Within G0W0@ωB97X-D3(BJ)//ωB97X-D3(BJ), gaseous TiCl(NMe2)2 (name: chlorobis(dimethylamido)titanium) (remark: not checked against measurements) is found to have a binding energy of the occupied level numbered 1 from the HOMO, degenerate sets counted once of 7.1 eV, a binding energy of the occupied level numbered 2 from the HOMO, degenerate sets counted once of 8.6 eV, a binding energy of the occupied level numbered 3 from the HOMO, degenerate sets counted once of 8.9 eV, a binding energy of the occupied level numbered 4 from the HOMO, degenerate sets counted once of 10.8 eV, a binding energy of the occupied level numbered 5 from the HOMO, degenerate sets counted once of 11.1 eV and a binding energy of the occupied level numbered 6 from the HOMO, degenerate sets counted once of 11.6 eV.